At the one-shot HSE06 on r²SCAN+rVV10 orbitals and geometries level, a vacuum-separated Hf0.5Zr0.5O2 (001) slab containing 6 cation planes and constructed from the antipolar orthorhombic structure (space group Pbca) (indexed with a = 10.0 Å, b = 5.2 Å, c = 5.1 Å, alternating Hf/Zr planes, -3% in-plane biaxial strain, unpassivated) (remark: not checked against measurements; it may have no barrier to the lower form; only metastable) shows a surface energy σ (mean of both faces, relative to the equally strained crystal) of 1.75 J m-2 and a ΔE vs. unstrained bulk m-phase (P21/c) of 598.4 meV per cation.